Relaxed structures from a DFT study of interstitial Al at the Si core of the basal 30° Shockley partial in SiC (P63mc)

They can include metastable forms and reference structures, such as a clean host or a free molecule. Learned potentials proposed many of the starting structures, and made any amorphous part.

The defect in the dipole's cell (AlC448Si448, charge +1), relaxed in r2SCAN:
897
Lattice="19.1785 -20.1684 -0.681 18.2296 20.1684 0.7312 0 0 12.3107" pbc="T T T"
Si 11.868 0.265 0.045
Si 20.81 -2.202 0.13
C 15.395 -0.329 0.085
C 17.272 -17.955 0.193
Si 20.836 -17.333 0.196
C 20.888 -15.443 0.25
C 20.893 -5.356 0.241
Si 19.1 -4.73 0.228
C 19.049 -2.834 0.156
C 24.428 -2.802 0.18
Si 15.489 -2.218 0.191
Si 27.648 0.672 0.179
C 15.554 -15.43 0.287
Si 19.115 -14.809 0.261
C 19.141 -12.913 0.291
C 24.501 -12.93 0.315
Si 15.587 -12.283 0.326
Si 20.925 -12.293 0.292
C 15.593 -10.4 0.325
C 20.931 -10.4 0.303
Si 17.369 -9.771 0.302
Si 22.712 -9.77 0.325
C 17.361 -7.878 0.284
C 22.703 -7.867 0.319
Si 15.581 -7.259 0.298
Si 20.914 -7.249 0.284
C 15.561 -5.374 0.27
Si 13.78 -4.754 0.311
Si 24.468 -4.713 0.28
C 13.741 -2.861 0.274
Si 10.249 -2.317 0.336
Si 26.206 -2.202 0.257
C 13.807 -12.896 0.366
C 10.257 -10.384 0.427
C 26.287 -10.409 0.387
Si 12.037 -9.768 0.376
C 12.033 -7.888 0.356
Si 10.252 -7.281 0.417
Si 26.28 -7.236 0.402
C 10.248 -5.41 0.421
C 26.274 -5.324 0.373
Si 28.071 -9.778 0.454
C 28.066 -7.864 0.482
Si 8.478 -4.782 0.496
C 8.486 -2.905 0.535
C 31.678 -5.358 0.601
Si 29.905 -4.719 0.556
C 29.965 -2.812 0.628
Si 8.666 0.247 0.592
C 3.219 -2.845 0.667
Si 4.998 -2.221 0.651
Si 31.773 -2.192 0.701
C 5.073 -0.328 0.749
C 31.867 -0.292 0.837
Si 3.325 0.312 0.778
Si 35.425 0.323 0.84
C 3.425 2.202 0.874
Si 7.05 2.785 0.939
Si 30.151 0.393 0.969
C 8.848 2.114 0.989
C 30.219 2.277 1.041
Si 33.745 2.851 0.965
C 7.09 4.683 0.997
Si 5.303 5.334 0.965
Si 7.112 7.853 1.042
Si 10.698 5.294 1.122
Si 32.023 5.385 1.073
C 10.691 7.209 1.125
Si 28.501 3.012 1.167
C 28.495 4.852 1.173
Si 26.711 5.435 1.243
C 26.709 7.306 1.232
Si 12.473 7.849 1.207
Si 28.49 7.915 1.174
C 12.466 9.75 1.217
Si 24.926 10.404 1.228
C 24.928 12.283 1.223
C 25.013 2.246 1.306
C 12.498 4.682 1.258
C 23.187 4.751 1.319
Si 16.077 5.349 1.327
Si 21.404 5.373 1.341
C 16.054 7.244 1.284
C 21.386 7.264 1.308
Si 17.828 7.876 1.304
Si 23.153 7.901 1.284
C 17.819 9.764 1.293
C 23.15 9.778 1.266
Si 14.25 10.385 1.263
Si 19.597 10.399 1.292
C 14.255 12.287 1.284
C 19.604 12.292 1.3
Si 12.476 12.914 1.251
Si 17.829 12.914 1.309
Si 23.158 12.911 1.27
C 17.854 14.804 1.341
C 23.173 14.793 1.301
Si 16.084 15.436 1.342
Si 21.41 15.432 1.338
Si 25.092 0.353 1.43
C 14.341 2.189 1.42
C 19.708 2.215 1.423
Si 12.524 2.785 1.353
Si 17.916 2.838 1.424
Si 23.225 2.866 1.367
C 17.867 4.725 1.357
C 16.135 17.333 1.404
Si 17.926 17.964 1.419
C 23.364 -0.3 1.509
Si 19.803 0.321 1.53
C 18.003 19.859 1.497
C 18.059 -0.322 1.571
Si 14.45 0.299 1.598
C 19.932 -17.959 1.721
Si 18.171 -17.327 1.741
C 16.392 -2.845 1.73
C 21.728 -2.824 1.69
Si 18.145 -2.21 1.683
Si 23.493 -2.188 1.688
C 12.662 -0.351 1.693
C 18.217 -15.438 1.795
Si 16.45 -14.801 1.826
Si 21.793 -14.818 1.798
C 21.818 -12.919 1.829
Si 18.253 -12.289 1.835
C 18.26 -10.401 1.84
Si 20.037 -9.77 1.838
C 14.694 -7.877 1.846
C 20.028 -7.874 1.824
Si 18.245 -7.253 1.815
C 18.223 -5.365 1.778
C 23.578 -5.34 1.819
Si 16.438 -4.738 1.791
Si 21.776 -4.723 1.774
C 27.212 -2.744 1.831
Si 12.826 -2.233 1.806
C 16.472 -12.91 1.856
Si 12.929 -12.264 1.916
Si 23.606 -12.3 1.851
C 12.929 -10.389 1.907
C 23.608 -10.402 1.87
Si 14.704 -9.766 1.867
Si 25.391 -9.772 1.918
C 25.383 -7.861 1.927
Si 12.912 -7.262 1.883
Si 23.594 -7.241 1.863
C 12.893 -5.377 1.866
Si 11.112 -4.755 1.943
Si 27.191 -4.683 1.917
C 11.066 -2.83 1.95
Si 9.364 -9.768 1.975
C 9.362 -7.894 1.962
Si 7.589 -7.273 2.022
Si 28.967 -7.237 2.039
C 7.597 -5.398 2.045
C 28.977 -5.327 2.059
Si 5.838 -4.748 2.106
Si 7.664 -2.258 2.117
Si 32.586 -4.726 2.165
C 5.875 -2.855 2.164
C 32.64 -2.825 2.236
Si 2.349 -2.209 2.217
Si 29.056 -2.163 2.157
C 7.826 -0.367 2.195
Si 34.44 -2.201 2.271
C 2.42 -0.314 2.294
Si 0.669 0.319 2.317
Si 6.025 0.286 2.277
C 34.521 -0.305 2.365
Si 32.767 0.337 2.407
C 6.126 2.174 2.445
Si 4.344 2.818 2.43
C 29.275 -0.296 2.479
Si 27.646 0.561 2.451
C 32.853 2.224 2.501
C 4.394 4.711 2.488
Si 9.781 2.725 2.619
Si 31.112 2.884 2.578
C 9.792 4.644 2.626
C 31.132 4.768 2.622
Si 8.001 5.305 2.56
C 8.008 7.217 2.586
C 27.627 2.389 2.725
Si 29.38 5.441 2.702
C 29.38 7.311 2.706
Si 9.793 7.844 2.654
C 9.788 9.75 2.682
Si 11.571 10.386 2.748
Si 25.854 2.929 2.828
C 25.829 4.796 2.797
Si 13.395 5.327 2.799
Si 24.054 5.402 2.844
C 13.376 7.229 2.761
C 18.722 7.254 2.849
C 24.044 7.284 2.82
Si 15.155 7.864 2.811
Si 20.493 7.885 2.845
Si 25.817 7.911 2.777
C 15.145 9.757 2.808
C 20.486 9.77 2.829
C 25.815 9.782 2.759
Si 16.926 10.393 2.829
Si 22.262 10.405 2.809
C 11.57 12.295 2.775
C 16.933 12.29 2.843
C 22.267 12.292 2.811
Si 15.155 12.912 2.833
Si 20.495 12.915 2.84
C 11.607 2.135 2.895
C 22.36 2.229 2.923
Si 15.238 2.824 2.948
Si 20.576 2.849 2.947
C 15.192 4.713 2.866
C 20.529 4.735 2.891
Si 18.745 5.361 2.888
C 15.18 14.806 2.865
C 20.517 14.801 2.871
Si 18.75 15.435 2.89
C 18.796 17.329 2.948
C 26.055 -0.256 2.994
Si 22.449 0.336 3.037
C 17.038 2.206 2.972
C 15.402 -0.334 3.128
C 20.704 -0.312 3.083
Si 17.147 0.311 3.084
C 19.047 -2.834 3.235
Si 20.809 -2.201 3.208
C 17.274 -17.955 3.271
Si 20.838 -17.334 3.272
C 20.888 -15.443 3.327
Si 19.115 -14.809 3.338
C 15.561 -5.374 3.344
C 20.892 -5.356 3.318
Si 19.1 -4.73 3.306
C 13.741 -2.866 3.331
C 24.448 -2.792 3.256
Si 15.488 -2.222 3.255
Si 26.236 -2.134 3.292
Si 11.791 0.255 3.294
C 15.556 -15.429 3.365
C 13.81 -12.892 3.444
C 19.141 -12.914 3.369
C 24.499 -12.928 3.392
Si 15.589 -12.282 3.402
Si 20.925 -12.293 3.369
C 15.594 -10.399 3.4
C 20.931 -10.401 3.38
Si 17.369 -9.77 3.379
Si 22.712 -9.77 3.402
C 12.033 -7.888 3.433
C 17.361 -7.878 3.359
C 22.702 -7.867 3.396
Si 15.581 -7.259 3.375
Si 20.914 -7.249 3.361
C 26.278 -5.313 3.441
Si 13.781 -4.756 3.383
Si 24.476 -4.7 3.355
C 10.256 -10.382 3.506
C 26.288 -10.411 3.464
Si 12.037 -9.767 3.452
Si 28.071 -9.777 3.531
Si 10.252 -7.282 3.485
Si 26.282 -7.227 3.474
C 10.247 -5.413 3.491
C 28.066 -7.862 3.558
Si 8.475 -4.788 3.584
Si 29.898 -4.706 3.635
C 8.473 -2.916 3.646
Si 10.228 -2.315 3.597
C 31.674 -5.353 3.679
C 3.22 -2.844 3.738
C 29.939 -2.808 3.702
Si 5 -2.221 3.72
Si 31.754 -2.189 3.781
C 5.082 -0.327 3.792
Si 3.33 0.311 3.835
Si 8.593 0.262 3.841
C 31.868 -0.292 3.937
Si 35.427 0.323 3.917
C 3.428 2.201 3.949
Si 30.124 0.363 4.016
Si 7.036 2.801 4.024
Si 33.749 2.851 4.042
Si 5.3 5.339 4.043
C 8.812 2.138 4.086
C 30.213 2.254 4.113
C 7.082 4.693 4.076
Si 7.112 7.853 4.12
C 10.218 -0.506 4.159
Si 28.49 2.957 4.239
C 28.493 4.822 4.248
Si 10.7 5.294 4.197
Si 32.026 5.391 4.151
C 10.691 7.208 4.201
C 12.504 4.687 4.329
Si 26.715 5.426 4.318
C 26.71 7.301 4.309
Si 12.474 7.849 4.284
Si 28.489 7.918 4.252
C 12.466 9.75 4.295
C 23.15 9.778 4.343
Si 14.25 10.387 4.34
Si 24.926 10.405 4.305
C 24.929 12.285 4.3
Si 12.474 12.918 4.329
Si 23.158 12.911 4.345
C 24.996 2.262 4.384
Si 12.537 2.795 4.424
Si 23.221 2.87 4.442
C 17.865 4.724 4.435
C 23.182 4.755 4.397
Si 16.076 5.347 4.405
Si 21.403 5.376 4.418
C 16.053 7.244 4.361
C 21.385 7.266 4.386
Si 17.828 7.876 4.382
Si 23.153 7.901 4.361
C 17.818 9.764 4.37
Si 19.597 10.399 4.37
C 14.254 12.289 4.361
C 19.604 12.292 4.378
Si 17.828 12.914 4.387
C 17.853 14.804 4.419
C 23.174 14.793 4.374
Si 16.083 15.437 4.42
Si 21.41 15.432 4.413
Si 25.096 0.373 4.498
C 14.358 2.191 4.492
C 19.705 2.215 4.501
Si 17.914 2.836 4.501
C 16.134 17.333 4.482
Si 17.925 17.964 4.498
C 18.04 -0.32 4.649
C 23.358 -0.293 4.579
Si 19.793 0.321 4.605
C 18.004 19.859 4.575
C 12.847 -0.366 4.749
Si 14.535 0.298 4.66
C 19.935 -17.961 4.799
Si 18.172 -17.328 4.819
Si 21.778 -4.722 4.848
C 16.379 -2.842 4.807
C 21.728 -2.823 4.763
Si 18.136 -2.209 4.759
Si 23.495 -2.18 4.753
C 18.217 -15.439 4.873
Si 16.45 -14.802 4.904
Si 21.79 -14.814 4.877
C 16.472 -12.909 4.934
C 21.817 -12.916 4.907
Si 18.253 -12.289 4.913
Si 23.605 -12.3 4.929
C 18.259 -10.401 4.917
C 23.608 -10.402 4.947
Si 14.708 -9.772 4.945
Si 20.037 -9.771 4.916
C 14.705 -7.89 4.924
C 20.027 -7.874 4.901
Si 18.243 -7.253 4.893
Si 23.594 -7.24 4.936
C 12.927 -5.416 4.943
C 18.219 -5.364 4.855
C 23.578 -5.341 4.891
Si 16.433 -4.737 4.869
C 27.198 -2.737 4.893
Si 12.872 -2.26 4.88
Si 12.928 -12.264 4.993
C 12.929 -10.389 4.985
Si 25.392 -9.771 4.993
C 9.364 -7.886 5.04
C 25.384 -7.858 5
Si 12.929 -7.282 4.96
Si 11.153 -4.835 5.017
Si 27.188 -4.671 4.985
C 11.166 -3.007 5.019
Si 9.365 -9.764 5.054
Si 7.587 -7.274 5.101
Si 28.965 -7.232 5.116
C 7.589 -5.403 5.125
C 28.972 -5.325 5.136
Si 5.828 -4.754 5.184
Si 32.584 -4.725 5.242
C 5.843 -2.869 5.244
Si 7.601 -2.25 5.199
Si 29.026 -2.149 5.235
C 32.634 -2.828 5.312
Si 2.356 -2.209 5.295
Si 34.436 -2.201 5.348
C 7.614 -0.357 5.295
C 2.438 -0.314 5.371
C 34.532 -0.306 5.442
Si 0.677 0.318 5.395
Si 5.929 0.303 5.369
C 29.166 -0.258 5.507
Si 32.785 0.335 5.473
C 6.101 2.187 5.526
Si 4.334 2.83 5.511
C 32.855 2.225 5.575
Si 31.111 2.882 5.642
C 4.388 4.719 5.566
Si 8.003 5.306 5.637
Si 9.8 2.738 5.687
C 9.798 4.651 5.702
C 31.133 4.766 5.691
C 8.009 7.218 5.664
Si 9.794 7.843 5.731
C 27.592 2.387 5.771
Si 29.38 5.437 5.765
C 13.375 7.227 5.839
C 29.38 7.308 5.78
C 9.788 9.75 5.759
C 25.816 9.784 5.836
Si 11.57 10.387 5.825
C 10.244 -0.515 5.899
Si 25.838 2.941 5.889
C 15.19 4.712 5.947
C 25.823 4.805 5.875
Si 13.393 5.324 5.88
Si 24.05 5.407 5.92
C 18.722 7.255 5.927
C 24.042 7.288 5.897
Si 15.154 7.863 5.889
Si 20.493 7.886 5.923
Si 25.817 7.912 5.853
C 15.144 9.757 5.885
C 20.487 9.771 5.907
Si 16.926 10.393 5.907
Si 22.262 10.405 5.887
C 11.569 12.297 5.852
C 16.932 12.29 5.921
C 22.269 12.293 5.889
Si 15.154 12.913 5.91
Si 20.496 12.916 5.917
C 15.179 14.806 5.943
C 20.518 14.803 5.949
C 25.949 -0.283 6.044
C 11.638 2.154 5.955
C 22.358 2.228 6.001
Si 15.235 2.822 6.028
Si 20.575 2.849 6.025
C 20.529 4.736 5.968
Si 18.745 5.361 5.965
Si 18.752 15.436 5.967
C 18.8 17.331 6.025
Si 22.444 0.334 6.101
Si 27.597 0.565 6.099
C 17.036 2.206 6.054
C 15.395 -0.33 6.239
C 20.7 -0.313 6.157
Si 11.868 0.265 6.201
Si 17.143 0.311 6.181
C 17.272 -17.956 6.349
C 19.043 -2.835 6.307
C 24.424 -2.805 6.331
Si 15.488 -2.218 6.346
Si 20.802 -2.202 6.277
Si 26.202 -2.145 6.334
Si 20.837 -17.333 6.352
C 15.555 -15.431 6.443
C 20.888 -15.443 6.406
Si 19.115 -14.809 6.417
C 19.141 -12.914 6.447
Si 20.925 -12.293 6.447
C 17.361 -7.878 6.439
Si 20.914 -7.25 6.437
C 15.561 -5.374 6.425
C 20.891 -5.358 6.392
Si 19.098 -4.731 6.381
Si 24.468 -4.708 6.429
C 13.74 -2.861 6.43
C 13.807 -12.897 6.521
C 24.501 -12.93 6.47
Si 15.587 -12.284 6.482
C 15.593 -10.4 6.481
C 20.931 -10.401 6.458
C 26.287 -10.409 6.541
Si 12.037 -9.768 6.532
Si 17.369 -9.771 6.457
Si 22.711 -9.771 6.478
C 12.033 -7.888 6.512
C 22.702 -7.869 6.47
Si 15.581 -7.259 6.453
Si 26.281 -7.229 6.547
C 26.275 -5.316 6.512
Si 13.78 -4.754 6.466
Si 10.249 -2.317 6.492
C 10.257 -10.384 6.583
Si 28.071 -9.777 6.607
C 28.065 -7.864 6.634
Si 10.252 -7.281 6.573
C 10.248 -5.41 6.576
Si 8.478 -4.782 6.651
Si 29.894 -4.695 6.705
C 8.486 -2.905 6.691
Si 8.667 0.247 6.747
C 31.671 -5.351 6.757
C 3.22 -2.845 6.822
C 29.924 -2.794 6.783
Si 4.998 -2.221 6.806
Si 31.746 -2.192 6.854
C 5.073 -0.328 6.904
Si 3.325 0.312 6.933
C 31.886 -0.295 6.992
Si 35.426 0.323 6.994
Si 30.163 0.371 7.038
C 3.426 2.202 7.03
C 8.848 2.114 7.145
Si 7.05 2.785 7.094
Si 33.746 2.85 7.119
Si 5.304 5.334 7.12
C 30.213 2.263 7.176
C 7.09 4.683 7.152
Si 32.023 5.383 7.226
Si 7.112 7.854 7.197
Si 28.49 2.987 7.288
C 28.493 4.837 7.318
Si 10.698 5.294 7.278
C 10.691 7.209 7.28
Si 28.489 7.914 7.329
C 12.498 4.682 7.413
Si 26.713 5.431 7.393
C 16.053 7.245 7.438
C 26.709 7.304 7.386
Si 12.473 7.849 7.362
Si 23.153 7.901 7.438
C 12.465 9.75 7.372
C 17.819 9.764 7.448
C 23.149 9.778 7.421
Si 14.249 10.387 7.418
Si 19.597 10.4 7.447
Si 24.926 10.404 7.383
C 14.253 12.289 7.439
C 24.928 12.283 7.379
Si 12.472 12.919 7.406
Si 23.158 12.911 7.425
C 24.997 2.261 7.462
Si 12.524 2.785 7.508
Si 23.216 2.872 7.52
C 17.866 4.725 7.512
C 23.182 4.755 7.475
Si 16.077 5.349 7.482
Si 21.402 5.376 7.495
C 21.384 7.266 7.464
Si 17.828 7.876 7.459
C 19.604 12.292 7.455
Si 17.828 12.914 7.464
C 17.853 14.804 7.496
C 23.173 14.793 7.456
Si 16.083 15.437 7.496
Si 21.41 15.432 7.493
Si 25.04 0.375 7.555
C 14.341 2.189 7.576
C 19.706 2.215 7.579
Si 17.916 2.837 7.579
C 16.134 17.333 7.558
Si 17.925 17.963 7.574
C 18.056 -0.322 7.725
C 23.331 -0.305 7.669
Si 19.799 0.321 7.682
C 18.004 19.859 7.652
C 21.708 -2.829 7.837
Si 18.144 -2.211 7.837
Si 23.463 -2.19 7.814
C 12.663 -0.351 7.848
Si 14.451 0.298 7.753
C 19.932 -17.96 7.877
Si 18.17 -17.328 7.897
C 18.223 -5.365 7.933
Si 16.438 -4.739 7.946
Si 21.77 -4.726 7.924
C 16.39 -2.846 7.885
C 27.189 -2.756 7.935
C 18.216 -15.439 7.95
Si 16.45 -14.802 7.981
Si 21.793 -14.817 7.954
C 16.472 -12.911 8.011
C 21.818 -12.918 7.984
Si 18.253 -12.29 7.991
Si 23.606 -12.299 8.006
C 18.259 -10.401 7.995
C 23.608 -10.401 8.024
Si 14.703 -9.768 8.022
Si 20.037 -9.771 7.993
C 14.694 -7.878 8.001
C 20.029 -7.874 7.979
Si 12.912 -7.262 8.038
Si 18.245 -7.254 7.97
Si 23.591 -7.246 8.012
C 12.893 -5.377 8.021
C 23.571 -5.349 7.966
Si 27.191 -4.687 8.05
Si 12.827 -2.233 7.962
Si 12.926 -12.268 8.07
C 12.928 -10.392 8.062
Si 9.364 -9.768 8.13
Si 25.392 -9.77 8.071
C 9.361 -7.895 8.117
C 25.384 -7.856 8.077
Si 11.112 -4.755 8.098
C 11.066 -2.83 8.105
Si 7.589 -7.273 8.177
Si 28.966 -7.238 8.19
C 7.597 -5.399 8.2
C 28.974 -5.33 8.208
Si 5.838 -4.748 8.261
Si 32.586 -4.728 8.318
C 5.875 -2.856 8.319
Si 7.664 -2.258 8.272
Si 29.02 -2.135 8.347
C 32.638 -2.828 8.384
Si 2.349 -2.209 8.372
Si 34.438 -2.202 8.423
C 7.826 -0.367 8.35
C 2.42 -0.314 8.45
Si 6.025 0.286 8.433
Si 27.656 0.589 8.412
C 34.523 -0.306 8.522
Si 0.669 0.319 8.473
C 29.281 -0.262 8.591
Si 32.77 0.332 8.555
C 6.126 2.174 8.601
Si 4.345 2.818 8.586
C 4.395 4.711 8.644
C 32.848 2.221 8.654
Si 31.103 2.875 8.718
Si 8.001 5.305 8.715
C 8.008 7.218 8.741
Si 9.781 2.725 8.775
C 9.792 4.644 8.781
C 31.128 4.758 8.771
Si 9.793 7.844 8.809
C 9.787 9.751 8.837
C 27.618 2.377 8.858
Si 29.375 5.429 8.85
C 13.376 7.229 8.916
C 29.378 7.303 8.86
Si 25.818 7.91 8.932
C 25.815 9.781 8.914
Si 11.57 10.386 8.902
C 11.57 12.294 8.93
Si 25.852 2.936 8.969
C 15.192 4.712 9.022
C 20.528 4.736 9.047
C 25.829 4.8 8.951
Si 13.395 5.327 8.954
Si 18.744 5.362 9.043
Si 24.053 5.405 8.997
C 18.722 7.255 9.005
C 24.044 7.286 8.975
Si 15.155 7.864 8.966
Si 20.493 7.886 9
C 15.145 9.756 8.962
C 20.486 9.771 8.985
Si 16.926 10.393 8.984
Si 22.262 10.405 8.965
C 16.933 12.289 8.998
C 22.267 12.292 8.967
Si 15.155 12.911 8.987
Si 20.495 12.915 8.995
C 15.18 14.805 9.02
C 20.517 14.801 9.026
Si 18.75 15.435 9.045
C 11.607 2.135 9.05
C 17.039 2.205 9.128
C 22.357 2.229 9.08
Si 15.238 2.823 9.103
Si 20.572 2.85 9.103
C 18.795 17.329 9.103
C 20.694 -0.314 9.241
C 26.048 -0.269 9.15
Si 17.147 0.311 9.24
Si 22.432 0.335 9.188
Si 26.14 -2.262 9.332
C 15.403 -0.334 9.284
C 17.271 -17.956 9.426
Si 20.838 -17.334 9.428
C 19.044 -2.835 9.391
C 24.383 -2.819 9.391
Si 15.489 -2.222 9.411
Si 20.804 -2.203 9.361
Si 11.791 0.255 9.449
C 15.554 -15.431 9.52
C 20.888 -15.443 9.483
Si 19.115 -14.809 9.494
C 19.141 -12.914 9.525
C 24.499 -12.927 9.548
Si 20.925 -12.293 9.525
C 20.931 -10.401 9.535
Si 17.369 -9.771 9.534
C 17.361 -7.878 9.515
Si 15.581 -7.259 9.531
Si 20.914 -7.25 9.516
C 15.562 -5.374 9.5
C 20.891 -5.357 9.474
Si 13.781 -4.756 9.538
Si 19.098 -4.731 9.461
Si 24.453 -4.726 9.504
C 13.742 -2.866 9.487
C 13.808 -12.897 9.598
Si 15.587 -12.284 9.557
C 15.593 -10.401 9.555
C 26.287 -10.409 9.619
Si 12.037 -9.769 9.607
Si 22.712 -9.771 9.557
C 12.033 -7.889 9.588
C 22.702 -7.868 9.551
Si 10.252 -7.282 9.641
Si 26.28 -7.229 9.628
C 10.247 -5.413 9.647
C 26.273 -5.306 9.592
C 10.256 -10.384 9.661
Si 28.07 -9.777 9.686
C 28.065 -7.861 9.713
Si 8.475 -4.788 9.74
C 31.68 -5.366 9.834
Si 29.906 -4.728 9.775
C 8.473 -2.916 9.801
C 29.969 -2.84 9.84
Si 10.228 -2.315 9.752
C 3.22 -2.844 9.894
Si 5 -2.221 9.875
Si 31.768 -2.197 9.929
C 5.082 -0.327 9.948
Si 3.329 0.311 9.99
Si 8.593 0.262 9.996
C 31.864 -0.299 10.09
Si 35.425 0.323 10.073
Si 30.133 0.375 10.144
C 3.428 2.201 10.104
C 8.812 2.138 10.241
Si 7.036 2.801 10.179
Si 33.745 2.85 10.196
C 7.082 4.693 10.231
Si 5.3 5.339 10.199
C 10.218 -0.506 10.314
C 30.211 2.251 10.272
Si 32.023 5.384 10.304
Si 7.111 7.854 10.274
Si 28.485 2.942 10.384
C 28.489 4.809 10.401
Si 10.7 5.294 10.352
C 10.691 7.209 10.356
Si 12.474 7.848 10.439
Si 28.488 7.915 10.406
C 25 2.277 10.536
C 12.504 4.687 10.485
Si 26.715 5.425 10.472
C 16.053 7.244 10.517
C 21.384 7.267 10.541
C 26.71 7.3 10.465
Si 17.828 7.875 10.537
Si 23.153 7.902 10.516
C 12.466 9.75 10.45
C 17.819 9.764 10.526
C 23.15 9.779 10.498
Si 14.251 10.384 10.495
Si 19.597 10.399 10.526
Si 24.926 10.405 10.46
C 14.257 12.284 10.517
C 19.604 12.292 10.533
C 24.929 12.284 10.455
Si 12.478 12.91 10.483
Si 17.829 12.914 10.542
Si 23.158 12.911 10.501
C 23.174 14.793 10.529
Al 27.433 -0.735 10.603
Si 25.039 0.412 10.632
C 14.358 2.191 10.648
Si 12.537 2.795 10.58
Si 23.215 2.879 10.595
C 17.865 4.724 10.59
C 23.182 4.759 10.552
Si 16.075 5.347 10.56
Si 21.402 5.378 10.573
C 17.854 14.804 10.574
Si 16.084 15.436 10.574
Si 21.41 15.432 10.568
C 16.134 17.333 10.635
C 23.349 -0.3 10.737
C 19.705 2.215 10.658
Si 17.913 2.836 10.658
Si 17.925 17.963 10.652
C 18.003 19.859 10.732
C 18.04 -0.32 10.807
Si 14.536 0.298 10.816
Si 19.792 0.32 10.764
C 21.726 -2.824 10.921
Si 18.138 -2.209 10.916
Si 23.488 -2.185 10.914
C 12.847 -0.366 10.905
C 19.935 -17.961 10.954
Si 18.171 -17.328 10.974
C 18.217 -15.439 11.028
Si 21.79 -14.813 11.032
Si 18.243 -7.253 11.049
C 18.22 -5.364 11.012
Si 16.433 -4.737 11.025
Si 21.774 -4.724 11.006
C 16.381 -2.842 10.964
Si 12.872 -2.26 11.035
Si 16.449 -14.802 11.059
C 16.471 -12.909 11.089
C 21.817 -12.916 11.062
Si 12.927 -12.266 11.147
Si 18.253 -12.289 11.068
Si 23.605 -12.3 11.085
C 12.929 -10.391 11.14
C 18.259 -10.401 11.073
C 23.608 -10.401 11.103
Si 14.708 -9.773 11.1
Si 20.037 -9.771 11.071
Si 25.392 -9.771 11.149
C 14.705 -7.891 11.079
C 20.028 -7.873 11.057
Si 12.929 -7.282 11.116
Si 23.593 -7.245 11.095
C 12.927 -5.416 11.099
C 23.575 -5.344 11.051
C 27.163 -2.775 11.081
Si 9.366 -9.764 11.208
C 9.364 -7.887 11.195
C 25.385 -7.857 11.157
Si 11.153 -4.835 11.173
Si 27.175 -4.708 11.154
C 11.167 -3.007 11.175
Si 7.587 -7.274 11.256
Si 28.965 -7.239 11.272
C 7.589 -5.403 11.281
C 28.972 -5.325 11.289
Si 5.828 -4.755 11.339
Si 32.589 -4.731 11.395
C 5.843 -2.869 11.399
Si 7.601 -2.25 11.354
Si 2.356 -2.209 11.45
Si 29.105 -2.249 11.379
C 32.643 -2.83 11.465
Si 34.442 -2.203 11.502
C 7.614 -0.357 11.451
C 2.438 -0.314 11.526
Si 5.929 0.303 11.524
C 34.526 -0.306 11.599
Si 0.677 0.318 11.55
Si 32.778 0.336 11.63
C 29.119 -0.267 11.66
C 6.101 2.187 11.681
C 32.852 2.224 11.731
Si 4.334 2.83 11.666
C 4.388 4.719 11.722
Si 9.8 2.738 11.842
Si 31.109 2.883 11.804
C 31.13 4.763 11.849
Si 8.003 5.306 11.792
C 8.008 7.218 11.819
C 9.797 4.651 11.858
Si 29.377 5.434 11.919
C 29.378 7.305 11.934
Si 9.794 7.843 11.887
C 9.787 9.75 11.914
C 27.604 2.411 11.952
C 25.823 4.807 12.033
Si 13.393 5.324 12.035
C 13.375 7.227 11.995
Si 15.154 7.862 12.044
Si 25.818 7.912 12.009
C 15.145 9.755 12.041
C 25.816 9.784 11.991
Si 11.57 10.385 11.98
Si 22.262 10.405 12.042
C 11.57 12.295 12.008
C 22.269 12.293 12.044
C 10.244 -0.515 12.054
C 26.033 -0.284 12.148
C 11.638 2.154 12.11
Si 25.841 2.948 12.054
C 15.19 4.712 12.103
C 20.53 4.735 12.124
Si 18.745 5.361 12.121
Si 24.05 5.409 12.077
C 18.723 7.254 12.082
C 24.042 7.288 12.053
Si 20.494 7.886 12.079
C 20.487 9.771 12.063
Si 16.926 10.392 12.062
C 16.933 12.289 12.076
Si 15.156 12.91 12.065
Si 20.496 12.916 12.072
C 15.181 14.804 12.098
C 20.518 14.802 12.104
Si 18.752 15.436 12.122
C 17.036 2.206 12.21
C 22.364 2.229 12.156
Si 15.235 2.823 12.184
Si 20.576 2.849 12.181
C 18.799 17.331 12.181
C 20.707 -0.313 12.317
Si 17.143 0.312 12.338
Si 22.448 0.337 12.268
